- Au3TaSe2Te2 in Cmm2: r2SCAN E_f -0.32 eV per atom
- ordered ScSe0.5S0.5 in R-3m: HSE06 E_f -1.92 eV per atom
- Ca2IrH5 in I4mm: RPA@r2SCAN E_f -0.62 eV per atom
- In2Al5Sb7 in I-4m2: r2SCAN E_f -0.25 eV per atom